r²SCAN run on Mn substituting for Rh at the Σ5 (310)[001] symmetric tilt grain boundary in CsCl-type RhAl, most stable site, one solute atom per 0.84 nm² finished: shortest Mn-Rh distance from the solute = 2.43 angstrom, shortest Mn-Al distance from the solute = 2.64 angstrom, Bader charge of the Mn solute = 0.35 e, on-site moment of the Mn solute by Hirshfeld population analysis = 3.74 μB, Mn solute Voronoi volume = 15.2 Å³
r²SCAN run on an interstitial O2 molecule in amorphous InGaZnO4 of low density (5.24 g/cm³), at a site beside a void where it rests at charge 0 as a triplet O2 molecule, with O bonded to no metal, and O bonded to no metal, Fermi level at the conduction band minimum, against O2 gas (remark: a learned potential made the glass; not checked against measurements, and a related check on crystals missed; without dispersion; one site in one model; includes a lasting rearrangement of the glass) finished: energy required to form the defect in charge state -1 = -0.60 eV, energy required to form the defect in charge state -2 = -0.78 eV
transition-state theory on optB88-vdW//r2SCAN+rVV10 run on bare W(110), reaction Zr(NMe2)4 → C8H23N4Zr* + H* (by C-H scission; Zr(NMe2)4 = tetrakis(dimethylamido)zirconium) at a full inhibitor layer of acetylacetone (enol) (bound by Hacac → C5H7O2* + ½ H2; 2.7 per nm²), 1.48 nm² cell, gas at 10 Pa (remark: not checked against measurements; an unconfirmed saddle; with estimated vibrations) finished: Arrhenius parameter Ea for the rate constant from the adsorbed state at 250 °C = 1.80 eV, base-10 logarithm of the unimolecular rate constant from the adsorbed state in s⁻¹ at 250 °C = -9.4, base-10 logarithm of the reactive sticking coefficient, 250 °C = -20.4
PBE0-D3(BJ)//ωB97X-D3(BJ) run on gaseous GeMe3(O2CH), name: (formato)trimethylgermane (remark: not checked against measurements) finished: ionisation energy (vertical) = 9.99 eV, ionization energy (adiabatic) = 9.03 eV
ωB97M-V/SMD//B3LYP-D4 with no outer waters run on aqueous [Sr(H2PO4)(H2O)7]⁺, square antiprismatic, singlet, ligand bound by 1 phosphoryl O, protonated at phosphoryl O ×2; ligand, in any protonation state: phosphate finished: E_HOMO = -10.322 eV, E_LUMO (possibly a diffuse state) = 0.294 eV, ΔG_solv (implicit solvent) = -447.8 kJ/mol, dipole moment about the center of mass = 25.70 D
r2SCAN+rVV10 run on H-covered AlN(10-10) at a coverage of 19.4 H atoms/nm², starting from the clean surface, 0.93 nm² surface cell (remark: a rebuilt layer, which a real surface needn't reach; from a provisional projection) finished: mean H-N ICOHP for added hydrogen bonded to 1 N = -8.79 eV, mean ICOBI per H–N bond, added H with 1 N neighbors = 0.85
r²SCAN run on YAG (YAG) (Ia-3d, #230), tantalum substitutional on yttrium (remark: the spin is unsure) finished: on-site magnetic moment of Ta in the -1 charge state, integrated over the PAW sphere = 0.85 μB
one-shot HSE06 on r2SCAN+rVV10 orbitals and geometries run on (100) slab in vacuum with 9 cation layers cleaved from bulk rock-salt MgO (space group Fm-3m), nothing adsorbed on either face (remark: not checked against measurements; the k-mesh can miss a band edge) finished: ionization energy averaged over both surfaces = 6.26 eV, average electron affinity (EA) of the top and bottom surfaces = 1.15 eV, computed band gap Eg (counting any surface states) = 5.11 eV
r2SCAN (VASP) run on GaAs (F-43m), interstitial He at the antiphase boundary on (110), after sliding sideways from the ideal structure, charge 0 (remark: not checked against measurements) finished: defect–fault interaction energy at the energetically preferred fault site, negative if attractive = 0.009 eV, ΔE_seg (most favorable site near the fault, negative = segregation favored) = -0.019 eV
PBEsol on HSE06 geometries run on Si (silicon), nitrogen–vacancy pair, charge 0, spin 1/2, about Cs symmetry, nucleus: N with 3 Si at 1.83 Å, part of the defect, 4.41 Å from the atom with the most spin finished: isotropic ¹⁴N hfcc = 1.24 MHz, ¹⁴N anisotropic hyperfine constant b (A∥ = a + 2b) = 0.32 MHz, ¹⁴N NQCC = -3.06 MHz, N↑ − N↓ in the atom's Voronoi cell = 0.007 electrons
transition-state theory on r2SCAN+rVV10 run on bare Mo(110), reaction Ru(tmm)(CO)3 → Ru(tmm)(CO)2* + CO* (Ru(tmm)(CO)3 = tricarbonyl(trimethylenemethane)ruthenium) at a full inhibitor layer of acetylacetone (enol) (bound by Hacac → C5H7O2* + ½ H2; 3.3 per nm²), 1.54 nm² cell, gas at 10 Pa (remark: not checked against measurements; a higher saddle may lie on the way; an unconfirmed saddle; with estimated vibrations) finished: Arrhenius parameter Ea for the rate constant from the adsorbed state at 250 °C = 2.66 eV, log₁₀ of the Arrhenius prefactor for the surface reaction starting from the adsorbed state, in s⁻¹, at 250 °C = 10.8, base-10 logarithm of the unimolecular rate constant from the adsorbed state in s⁻¹ at 250 °C = -14.8, log10 of the back-reaction rate constant in s⁻¹ at 250 °C = -7.5, base-10 logarithm of the reactive sticking coefficient, 250 °C = -28.2
HSE06 run on wurtzite Ga0.75Sc0.25N with Al on 16.7% of the cation sites, stress-free, one quasi-random Ga28Sc12Al8N48 cell (remark: this method missed its lab check) finished: computed band gap Eg (counting any defect levels) = 3.94 eV
HSE06 on r2SCAN+rVV10 geometries run on the 180° domain wall on (11-20) in wurtzite CdS, the armchair inversion boundary, at -3% biaxial strain across the polar axis (remark: not checked against measurements; small changes of the gap are unreliable) finished: computed band gap Eg (of a single domain, on the supercell's k-mesh) = 2.11 eV, computed band gap Eg (with the walls, on the supercell's k-mesh) = 2.15 eV, valence band maximum referenced to the monodomain VBM = 0.02 eV, ΔE_CBM (vs. single domain) = 0.06 eV
r2SCAN+rVV10 run on rock salt ZnO with Be on 4.17% of the cation sites, stress-free, one quasi-random Zn46Be2O48 cell (remark: not checked against measurements) finished: a-axis lattice constant = 4.249 angstrom
r2SCAN+rVV10 run on polar orthorhombic (Pca21) ZrO2 with Y on 3.12% of the cation sites and Ta on 3.12% of the cation sites, zero stress, single Zr30YTaO64 SQS, lowest-energy unconstrained switching path found, 32 f.u. reversed finished: transition-state cell volume normalised by the number of cation sites = 34.00 Å³, computed band gap Eg (at the transition state) = 4.40 eV
optB88-vdW//r2SCAN+rVV10 run on amorphous Si3N4 with surface densities of 4.3 NH2 and 4.3 NH per nm², reaction [CH2O3S]H* + RuO4 → [CH2O3S]ORuO2(OH)* at a full inhibitor layer of methanesulfonic acid (bound by MeSO3H + NH2* → CH3SO3* + NH3; 3.4 per nm²), less one molecule per cell,, 1.16 nm² supercell (remark: not checked against measurements; an unconfirmed saddle; its edge-sharing tetrahedra may be unusually reactive; one patch of a glass that a learned potential made; the slab has a lower form) finished: ETS relative to the separated reactants = 0.61 eV, activation energy Ea referenced to the adsorbed state = 1.40 eV
r2SCAN+rVV10 run on polar orthorhombic (Pca21) ZrO2 with La on 6.25% of the cation sites and Ta on 6.25% of the cation sites, no applied stress, Zr28La2Ta2O64 quasirandom supercell (one configuration), homogeneous reversal via polar-spacer layer interchange finished: mean anion shift relative to the cation sublattice = 0.566 angstrom, mean effective charge of an anion over its switching displacement = -1.97 e
harmonic transition-state theory on optB88-vdW//rev-vdW-DF2 run on CH3* + SiBr2* formation from SiBr2CH3* on the (210) plane of TiSi with a terminating Si layer (unit cell edges b < c < a) (remark: the same calculation in rev-vdW-DF2 missed its lab check on barriers) finished: log₁₀ of the forward rate constant kf (s⁻¹) at 200 °C = -1.5, log₁₀ of the forward rate constant kf (s⁻¹) at 300 °C = 1.0, log₁₀ of the forward rate constant kf (s⁻¹) at 400 °C = 2.8, log10 kb (s⁻¹ per site, unit coverages) at 300 °C = 7.3
r2SCAN ΔSCF on r2SCAN+rVV10 geometries run on Ru(0001), with a quarter layer of O in hcp hollows (2×2), O atom (bonded to Ru, and to 2 Ru of the surface) of intact adsorbed RuO4, coverage 0.99 per nm² (remark: its lab check passed, but had no case like this; partly dissociated, with a bond stretched by over 18%; at best metastable, as a reacted form is lower) finished: binding energy Eb of the oxygen 1s level with respect to the Fermi energy after calibration to one experimental line = 529.88 eV
RPBE//r2SCAN+rVV10 run on amorphous HfO2 with 6.7 OH per nm², after replacing 5.0 OH per nm² by Br, removal of one surface atom as HfBr4(g), 1.20 nm² cell (remark: not checked against measurements; a rebuilt layer, which a real surface needn't reach; an upper bound; one patch of a glass that a learned potential made) finished: removal energy at the easiest site found, with any ligands taken from the surface = 3.87 eV
transition-state theory on rev-vdW-DF2//r2SCAN+rVV10 run on amorphous Al2O3 with 7.2 OH per nm², reaction O-H* + AlMe2(OiPr) → O-AlMe(OiPr)* + CH4 (AlMe2(OiPr) = isopropoxodimethylaluminium) at a full inhibitor layer of bis(dimethylamino)dimethylsilane (bound by SiMe2(NMe2)2 + H* → SiC4H12N* + C2H7N; 1.8 per nm²), less one molecule per cell,, 1.11 nm² cell, gas at 10 Pa (remark: not checked against measurements; one patch of a glass that a learned potential made; the slab has a lower form; with estimated vibrations) finished: log₁₀ of the net reaction rate per surface site (s⁻¹) at 150 °C, side reactions ignored = 4.4, log₁₀ of the net reaction rate per surface site (s⁻¹) at 250 °C, side reactions ignored = 4.3, log₁₀ of the net reaction rate per surface site (s⁻¹) at 350 °C, side reactions ignored = 4.3
transition-state theory on r2SCAN+rVV10 run on amorphous SiO2 (densified), reaction Si-O + H2O → Si-OH + H-O of one molecule with one Si-O bond, site selected as typical, Si–O distance 1.63 Å, first shell of 4 O for the attacked Si and 2 Si for the leaving O, Si–O–Si = 131° (remark: not checked against measurements; the glass is a bond-switching model; other bonds change too; the attacked bond doesn't fully break; no tunnelling or back reaction) finished: log10 of the reaction rate per bond in s⁻¹ at 400 °C, in equilibrium with the gas at 1 bar = -7.2, log10 of the reaction rate per bond in s⁻¹ at 900 °C, in equilibrium with the gas at 1 bar = -2.0
rev-vdW-DF2 run on adsorbed CH3CC on Al/Ni-terminated NiAl(110) finished: shortest adsorbate-to-substrate C–Ni bond distance = 1.93 angstrom, shortest adsorbate-to-substrate C–Al bond distance = 1.98 angstrom, longest carbon-carbon bond length in the adsorbate = 1.50 angstrom, intra-adsorbate C–H bond length = 1.10 angstrom
r2SCAN+rVV10//rev-vdW-DF2 run on CO adlayer/HfSi(210) (Si-terminated, b < c < a), surface cell area 1.07 nm² (remark: not checked against measurements) finished: integral adsorption energy per adsorbate at 0.9 nm⁻² (negative if bound) = -1.51 eV, integral adsorption energy per adsorbate at 3.7 nm⁻² (negative if bound) = -1.46 eV, integral adsorption energy per adsorbate at 5.6 nm⁻² (negative if bound) = -1.37 eV, integral adsorption energy per adsorbate at 7.5 nm⁻² (negative if bound) = -1.35 eV, integral adsorption energy per adsorbate at 9.4 nm⁻² (negative if bound) = -1.25 eV, integral adsorption energy per adsorbate at 11.2 nm⁻² (negative if bound) = -1.10 eV